DFT results

At the rev-vdW-DF2 level, a free-standing 2D crystal of SnBiSbTe4 in R3m (2 ML) (remark: doubtful) shows an ionization potential of 5.04 eV.
According to DFT-LDA, cubic spinel CdIn2O4 has an enthalpy of formation of -1.86 eV atom⁻¹.
At the DFT (PBEsol) level, the Fe5Co2(110) surface in C2/m (d_slab = 11.5 Å) shows a calculated bandgap of 0.00 eV.
According to DFT-LDA, Al3Ge in P63/mmc has an enthalpy of formation of 0.10 eV atom⁻¹.
According to TPSS, FeCo2Ni in Pmm2 has a total magnetic moment per atom of 1.56 μB/atom.
According to r2SCAN+D4, the wurtzite HgTe(10-10) surface (d_slab = 8.0 Å) (remark: doubtful: it includes the strain energy of another functional's geometry) has a surface energy of 0.19 J m⁻².
According to DFT (PBEsol), the TiW(100) surface in Cmmm (d_slab = 11.0 Å) has a workfunction of 3.91 eV.
At the DFT (PBE) level, K2La2ZrSn3O12 in I4mm shows a cell volume per atom of 14.0 Å3/atom.